Computed values

crystal & symmetry & case & theory & remark & ¹⁴N NQCC [MHz] & Voronoi spin population of the atom [electrons] \\
\hline
wurtzite aluminium nitride & - & (B_Al–v_Al) defect complex, charge -1, spin 1, about C1 symmetry, nucleus: N with 1 B at 1.59 Å and 2 Al at 1.94 to 1.95 Å, with the most spin & r2SCAN on HSE06 geometries & - & 4.31 & 0.783 \\
wurtzite GaN & P63mc & As on N's site next to interstitial H, charge 0, spin 1/2, about Cs symmetry, nucleus: N with 4 Ga at 1.94 to 1.95 Å, 4.82 Å from the atom with the most spin, mean of 2 alike & r2SCAN on HSE06 geometries & this charge is never the stable one & -0.12 & 0.006 \\